Calculated properties

Compound; System; Method; Remark; Zero-point correction to the activation barrier [eV]; Zero-point correction to ΔE_rxn, to the separated products [eV]
amorphous SiO2 with 4.1 OH per nm²; "reaction O-H* + O-BCl2* → (O)2BCl* + HCl (later ligand exchange; following O-H* + BCl3 → O-BCl2* + HCl; the grafted B is bonded to one O and one OH of the surface), 1.45 nm² cell"; r²SCAN+rVV10; one patch of a glass that a learned potential made; -0.06; -0.14